Iron at an interstitial site (Fe_i) in tetragonal HfO2 was studied in r2SCAN with HSE06 band edges (remark: a lower state may be missing; less sure for a partly filled d or f shell; the host's gap may be too narrow), where its transition level above valence band (+1/0) equals 4.99 eV and its transition level below conduction band (+1/0) equals 1.38 eV. Within PBEsol ΔSCF on r2SCAN geometries, a silicon vacancy neighboring substitutional sulfur on the oxygen site (V_Si–S_O) in low quartz (SiO2) (charge +2, atom: S with 3 O at 1.54 to 1.57 Å, part of the defect) (remark: such values missed their lab check, which had only other elements; an unsure alignment) is found to have a core-level S 2p binding-energy shift (relative to S on O's site at charge 0) of 7.99 eV. Within HSE06 on r2SCAN geometries, an O atom (bonded to 2 In and 2 Zn; to 3 In and 1 Zn without the defect; 2.13 Å from the defect) at an O vacancy holding one H (charge +1; as H on metal; the missing O was bonded to 2 In and 2 Zn; nearest metals Zn at 1.8 Å, In at 2.1 Å, In at 2.5 Å, Zn at 2.6 Å and In at 3.1 Å) in amorphous indium gallium zinc oxide with an atomic ratio of In:Ga:Zn = 3:1:2 (remark: such values missed their lab check; a learned potential made the glass; the sign means little, as η is near 1) is found to have a quadrupole coupling C_Q of ¹⁷O of -2.67 MHz. an isolated pair of neutral Nb and Pt atoms (lowest electronic state found, relative to the separate atoms) was studied in scalar-relativistic PBE0 (remark: not checked against measurements; lacks spin-orbit coupling, which matters here), where its interaction energy (1.1 Å apart) equals 146.6 eV, its interaction energy (1.2 Å apart) equals 89.58 eV, its interaction energy (1.3 Å apart) equals 53.92 eV, its interaction energy (1.4 Å apart) equals 31.41 eV, its interaction energy (1.5 Å apart) equals 17.31 eV and its interaction energy (1.6 Å apart) equals 8.487 eV. An O atom (bonded to 2 Ga and 1 Zn at 1.83 to 1.92 Å) in low-density a-InGaZnO4 model with ρ = 4.75 g·cm⁻³ (non-defective cell, melt-quench realization 5) was studied in DFT-r2SCAN (remark: such values missed their lab check; a learned potential made the glass), where its quadrupole coupling C_Q of ¹⁷O equals 5.45 MHz and its field-gradient asymmetry η equals 0.40. The intrinsic stacking fault (ISF) on (111) in InSb in No. 216 (εxx = εyy = −2%, with x and y in the plane) was studied in HSE06 on r2SCAN geometries, where its step in an electron's potential energy across the fault (going towards the cation face) equals -0.006 eV. Within HSE06 + Boltzmann transport with a constant mean free path, KAu3Sn3 in No. 59 (r2SCAN-relaxed structure, a < b < c) (remark: the same calculation in r2SCAN missed its lab check) is found to have an apparent carrier density from the size of the mean Hall coefficient at 295 K of 5.04 ×10²² cm⁻³ and a Hall mobility at 295 K per nm of mean free path of 0.619 cm²/(V s). Within r2SCAN+rVV10, the band of the bend of SiH bonded to Cl and two Si (the higher in wavenumber of 2 such; one mode per cell) at the reacting site before the step Cl* + H* → HCl(g) (with both atoms from the first of two neighbouring top atoms that aren't dimerised (SiH-Cl and SiH-H); each site atom also has an outer H) on otherwise H-covered Si(001)-2×1 (2.4 nm² cell) is found to have a harmonic wavenumber of 772 cm-1 and a harmonic wavenumber with D in place of H of 565 cm-1. the transition state of the gas-phase ligand exchange GeCl4 + Al(C2H5)3 → GeCl3CH2CH3 + Al(C2H5)2Cl (singlet path) was studied in ωB97X-D3(BJ), where its Ge-Cl distance (breaking bond) equals 2.23 Å, its Ge-Cl Mayer bond order (breaking bond) equals 0.75, its Al-C distance (breaking bond) equals 2.05 Å, its Al-C Mayer bond order (breaking bond) equals 0.72, its Ge-C distance (forming bond) equals 2.54 Å and its Ge-C Mayer bond order (forming bond) equals 0.36. zinc-blende SiC (3C, F-43m) containing 4.5×10²⁰ Sb atoms/cm³ in place of 0.926% of the C atoms (neutral dopants in a periodic supercell, undoped r2SCAN lattice parameters, without SOC) was studied in TASK on r2SCAN geometries (remark: the same calculation in HSE06 missed its lab check), where its calculated change in the band gap on doping (between the host-like band edges) equals -0.232 eV. the gas-phase ion-pair formation e⁻ + Cu(vtms) → Cu⁻ + SiMe3(vinyl)⁺ + e⁻ (vtms: vinyltrimethylsilane) was studied in CCSD(T)//ωB97X-D3(BJ) (remark: not checked against measurements), where its thermochemical threshold energy at 0 K equals 8.61 eV. Within r2SCAN with semicore states, a Zn atom (bonded to 4 O at 1.93 to 2.03 Å) in amorphous indium gallium zinc oxide with an atomic ratio of In:Ga:Zn = 1:3:6 (non-defective cell, melt-quench realization 2) (remark: such values missed their lab check; a learned potential made the glass; the sign means little, as η is near 1) is found to have a quadrupole coupling C_Q of ⁶⁷Zn of -15.6 MHz. the gas-phase reaction between TaBr5 and atomic H yielding TaBr4 and HBr by abstraction was studied in transition-state theory with Eckart tunneling on PBE0-D3(BJ)//ωB97X-D3(BJ) (remark: not checked against measurements; strong spin-orbit coupling is left out), where its log10 of the rate constant in cm³ molecule⁻¹ s⁻¹ (100 °C, high-pressure limit) equals -10.3, its log10 of the rate constant in cm³ molecule⁻¹ s⁻¹ (200 °C, high-pressure limit) equals -10.2, its log10 of the rate constant in cm³ molecule⁻¹ s⁻¹ (300 °C, high-pressure limit) equals -10.1 and its log10 of the rate constant in cm³ molecule⁻¹ s⁻¹ (400 °C, high-pressure limit) equals -10.0. Within ωB97M-V//ωB97X-D3(BJ), the PdO + Br⁺ + 2e⁻ channel in the electron ionization of gas-phase PdOBr (remark: not checked against measurements) is found to have a thermochemical threshold energy at 0 K of 13.97 eV. CH3CCH3 adsorbate on Al-terminated γ-TiAl (110) was studied in r2SCAN+rVV10//rev-vdW-DF2 (remark: the same calculation in rev-vdW-DF2 missed its lab check; the slab's lower magnetic state isn't used), where its formation energy (against CH4(g) and H2(g)) equals 2.89 eV. Within DFT-HSE06, a silicon vacancy neighboring substitutional boron on the silicon site (V_Si–B_Si) in zinc-blende SiGe (an ordered alloy, charge -1, spin 1, about Cs symmetry, nucleus: B with 4 Ge at 2.08 to 2.19 Å, part of the defect, 5.89 Å from the atom with the most spin) (remark: in a test radical the isotropic part was over 25% off the all-electron value) is found to have an isotropic ¹¹B hyperfine coupling a of 0.47 MHz and an axial ¹¹B hyperfine coupling b (A∥ = a + 2b) of 0.33 MHz. Within harmonic transition-state theory on RPBE//rev-vdW-DF2, the reaction RhCl(CO)* → RhCl* + CO* on Rh(111) precovered with 4.0 I per nm² (1.01 nm² cell) (remark: the barrier may be too high, as the path starts above the reactants' lowest state; the saddle has no imaginary mode on a rigid slab) is found to have a log10 of the forward rate constant in s⁻¹ (200 °C) of 5.0, a log10 of the forward rate constant in s⁻¹ (300 °C) of 6.3, a log10 of the forward rate constant in s⁻¹ (400 °C) of 7.2 and a log10 of the backward rate constant in s⁻¹ (300 °C, per site at unit coverages) of 7.6. Within ωB97X-D3(BJ), gaseous Si(iBu)F2⁺ (singlet, cation of: difluoro(isobutyl)silicon) is found to have a zero-point energy of 3.517 eV. An Al atom (bonded to 5 O at 1.74 to 2.13 Å; 3.5 Å from the defect's centre; 5.2 Å into the amorphous Al2O3 from the interface) at an O vacancy (charge +2; 5.8 Å into the amorphous Al2O3 from the interface) in a stack of Al2O3 on cation-terminated In0.5Ga0.5As(001) was studied in HSE06 ΔSCF (remark: atoms' shifts narrowly missed their lab check; one small model of the interface; the alloy is an ordered stand-in; atoms move off their sites; the frozen core made Al's shifts 12% off in test molecules), where its core-level Al 2p binding-energy shift (relative to the mean line inside the amorphous Al2O3 without the defect) equals 0.51 eV. Within r2SCAN-D4//ωB97X-D3(BJ), the gas-phase ion-pair formation e⁻ + MoO(Me-amd) → Mo(Me-amd)⁺ + O⁻ + e⁻ (Me-amd: N,N'-dimethylacetamidinato) (remark: not checked against measurements) is found to have a thermochemical threshold energy at 0 K of 11.02 eV. the gas-phase unimolecular decomposition of the SiCl(OH)3 cation to Si(OH)3 + Cl⁺ was studied in ωB97M-V//ωB97X-D3(BJ) (remark: not checked against measurements), where its dissociation energy at 0 K equals 7.17 eV. Within DFT-r2SCAN, an O atom (bonded to 3 In and 1 Ga; 2.58 Å from the defect) (the higher in shift of 2 such) at an O vacancy holding one H (charge +1; as H on metal; the missing O was bonded to 2 In and 2 Ga; nearest metals Ga at 2.1 Å, In at 2.2 Å, In at 2.2 Å, Ga at 2.4 Å and In at 3.5 Å) in amorphous indium gallium zinc oxide with an atomic ratio of In:Ga:Zn = 3:2:1 (remark: not checked against measurements; a learned potential made the glass; without the cell's charged background, about 0.2 eV higher per unit of positive charge; with the core hole its sign may differ) is found to have an initial-state O 1s binding-energy shift (relative to its element's mean in the defect-free film) of 0.48 eV and an initial-state O 1s binding-energy shift (relative to the same atom without the defect) of 0.45 eV. the gas-phase dissociative ionization e⁻ + AsMe2(NCO) → AsMe(NCO) + CH3⁺ + 2 e⁻ was studied in r2SCAN-D4//ωB97X-D3(BJ) (remark: not checked against measurements), where its thermochemical threshold energy at 0 K equals 12.62 eV. O at an interstitial site in amorphous Ga-Zn oxide (Ga:Zn = 1:2 at. ratio) (site forming a peroxide in charge state 0, one O bonded to Ga (1.90 Å) and Zn (2.08 Å), the other to two Zn (1.92 and 1.98 Å)) was studied in DD-PBE0 (remark: a learned potential made the glass; not checked against measurements, and a related check on crystals missed; a single hole may be bound too weakly; one site in one model; a lower form of another sort isn't counted), where its transition level below conduction band (0/-1) equals 0.97 eV, its transition level below conduction band (-1/-2) equals 2.14 eV, its transition level above valence band (0/-1) equals 2.81 eV and its transition level above valence band (-1/-2) equals 1.64 eV. An O atom (bonded to 2 In, 1 Ga and 1 Zn at 1.95 to 2.15 Å) in amorphous indium gallium zinc oxide with an atomic ratio of In:Ga:Zn = 4:1:1 (non-defective cell, melt-quench realization 4) was studied in LAK on r2SCAN geometries (remark: such values missed their lab check; a learned potential made the glass), where its quadrupole coupling C_Q of ¹⁷O equals 2.01 MHz. The reaction N-H* + Mo(MeCp)(CO)2(NO) → N-Mo(CO)2(NO)* + MeCpH (Mo(MeCp)(CO)2(NO) = dicarbonyl(methylcyclopentadienyl)(nitrosyl)molybdenum) on AlN(0001), with NH2 on three in four of the top Al atoms and NH3 on the rest (1.00 nm² cell, gas at 10 Pa) was studied in transition-state theory on rev-vdW-DF2//r2SCAN+rVV10 (remark: this method missed its lab check on sticking probabilities; a higher saddle may lie on the way; the polar slab has an unscreened field; with estimated vibrations), where its log10 of the net rate per site in s⁻¹, ignoring competing reactions (150 °C) equals -29.1, its log10 of the net rate per site in s⁻¹, ignoring competing reactions (250 °C) equals -23.7, its log10 of the net rate per site in s⁻¹, ignoring competing reactions (350 °C) equals -20.1 and its log10 of the net rate per site in s⁻¹, ignoring competing reactions (450 °C) equals -17.4. Within PBE0-D3(BJ)//ωB97X-D3(BJ), the gas-phase ion-pair formation e⁻ + Ga(NEt2)2 → Ga(NEt2)⁺ + NEt2⁻ + e⁻ (remark: not checked against measurements) is found to have a thermochemical threshold energy at 0 K of 7.50 eV. Within rev-vdW-DF2, CH2N(ads) → HCN(ads) + H(ads) on Ni-terminated δ-Ni2Si(100) (axes b < a < c) is found to have a C-H distance in the transition state (breaking bond) of 1.42 Å, a magnitude of the transition state's imaginary frequency (rigid slab) of 680 cm-1, a net Bader charge on the adsorbate in the transition state of -0.44 e and a zero-point correction to the forward barrier of -0.18 eV. Within HISS, an interstitial O2 in amorphous InGaZnO_x (In:Ga:Zn = 1:3:2) (averaged over sites neighbouring voids) (remark: a learned potential made the glass; not checked against measurements, and a related check on crystals missed) is found to have an effective correlation energy U of 0.20 eV. Within rev-vdW-DF2, the reaction CH2NC* → CHNC* + H* on Ru(0001) is found to have a C-H distance in the transition state (breaking bond) of 1.57 Å, a magnitude of the transition state's imaginary frequency (rigid slab) of 800 cm-1, a net Bader charge on the adsorbate in the transition state of -0.82 e and a zero-point correction to the forward barrier of -0.17 eV. the gas-phase ion-pair formation e⁻ + Rh(NMe2) → Rh⁺ + NMe2⁻ + e⁻ was studied in CCSD(T)//ωB97X-D3(BJ) (remark: not checked against measurements; an atom's spin-orbit lowering may be too small), where its thermochemical threshold energy at 0 K equals 9.19 eV. the aqueous equilibrium [Cu(H2O)4]⁺ + C6H6NO6³⁻ ⇌ [Cu(C6H6NO6)(H2O)]²⁻ + 3 H2O (ligand, in any protonation state: nitrilotriacetate) was studied in ωB97M-V/SMD//B3LYP-D4 with no outer waters (remark: this method missed its lab check; the method's mean absolute error on like measurements is 8.1 log units), where its log10 of the binding constant at 25 °C equals 16.8 and its standard Gibbs energy of reaction at 25 °C equals -96.0 kJ/mol.